DFT results

At the rev-vdW-DF2 level, *SiFN(CH3)2 → *N(CH3)2 + *SiF on the Si-terminated (111) facet of CoSi2 shows a N-Si distance in the transition state (breaking bond) of 2.46 Å, a magnitude of the transition state's imaginary frequency (rigid slab) of 81 cm-1, a net Bader charge on the adsorbate in the transition state of -0.44 e and a zero-point correction to the forward barrier of -0.04 eV.

At the rev-vdW-DF2 level, the reaction SiHN(C(CH3)(NCH3))(CH3)* → Me-amd* + SiH* on Si-terminated IrSi(011) (axes b < a < c) (Me-amd: N,N'-dimethylacetamidinate) (remark: the saddle has no imaginary mode on a rigid slab) shows a N-Si distance in the transition state (breaking bond) of 2.11 Å, a net Bader charge on the adsorbate in the transition state of 0.18 e and a zero-point correction to the forward barrier of -0.04 eV.

At the rev-vdW-DF2 level, the reaction SiN(CH3)2* + H* → HN(CH3)2* + Si* on Si/Ti-terminated C54-TiSi2(131) (axes a < b < c) shows a N-Si distance in the transition state (breaking bond) of 3.39 Å, a N-H distance in the transition state (forming bond) of 1.54 Å, a magnitude of the transition state's imaginary frequency (rigid slab) of 1052 cm-1, a net Bader charge on the adsorbate in the transition state of -0.57 e and a zero-point correction to the forward barrier of -0.07 eV.

At the rev-vdW-DF2 level, the reaction Si(CH3)2(N(C(CH3)(NCH3))(CH3))* → Me-amd* + Si(CH3)2* on Ru(0001) (Me-amd: N,N'-dimethylacetamidinate) shows a N-Si distance in the transition state (breaking bond) of 2.41 Å, a magnitude of the transition state's imaginary frequency (rigid slab) of 128 cm-1, a net Bader charge on the adsorbate in the transition state of -0.01 e and a zero-point correction to the forward barrier of -0.04 eV.

At the rev-vdW-DF2 level, SiF3N(CH3)2* decomposition to N(CH3)2* + SiF3* on an Si-terminated MnP-type RhSi(011) slab with axes labelled so that b < a < c shows a N-Si distance in the transition state (breaking bond) of 1.88 Å, a magnitude of the transition state's imaginary frequency (rigid slab) of 64 cm-1, a net Bader charge on the adsorbate in the transition state of -0.35 e and a zero-point correction to the forward barrier of -0.02 eV.

According to rev-vdW-DF2, SiH2N(CH3)2* dissociation to N(CH3)2* + SiH2* over the Ru/Si-terminated CsCl-type RuSi(110) slab (remark: the saddle has no imaginary mode on a rigid slab) has a N-Si distance in the transition state (breaking bond) of 3.37 Å, a net Bader charge on the adsorbate in the transition state of -0.46 e and a zero-point correction to the forward barrier of -0.08 eV.